Computed values

crystal  space group  functional  V/N [Å³ per atom]
IrNi6Ag  P4/mmm  SevenNet-0 (machine-learned potential)  12.1
Fe₂Rh₃Ge  P3̄m1  GGA-PBEsol  13.2
K₂ZrTaO₆  Fm3̄m  LDA  13.3
Nb5CoZn4  P4/mmm  GGA-PBEsol  15.1